Computed values

* oxygen interstitial near the heterointerface of an amorphous Al2O3 film on amorphous InGa3Zn2O8, 3.6 Å from interface 1 in a-Al2O3, coordinated by 1 Al and 1 O in the +1 charge state and by 4 Al in the -2 charge state: HSE06 hybrid DFT (remark: one site in one model; shallow levels aren't counted) energetically favored charge state with the Fermi level at the top of the valence band of amorphous InGa3Zn2O8 1 e, most stable charge state when EF lies at the CBM of a-InGa3Zn2O8 -2 e
* O-site N near the a-HfO2/a-InGa3Zn2O8 interface, a-InGa3Zn2O8 side, 6.4 Å from interface 1, local coordination 2 Ga + 1 In: TASK (remark: one site in one model; shallow levels aren't counted) energetically favored charge state with the Fermi level at the top of the valence band of amorphous InGa3Zn2O8 1 e, most stable charge state when EF lies at the CBM of a-InGa3Zn2O8 -1 e